PBE predicts that Cs5Au2Bi (space group C2/m) has a net magnetic moment of 0.0 μB/atom.
r²SCAN predicts that orthorhombic LiTiO(PO4) (space group Pnma, #62) has a net magnetic moment of 0.0 μB/atom.
r²SCAN gives KIn(CN2)2 (space group C2/m) a net magnetic moment of 0.0 μB/atom.
r²SCAN+U gives rhombohedral V3Tc2F15 (space group R32, #155) a net magnetic moment of 0.1 μB/atom.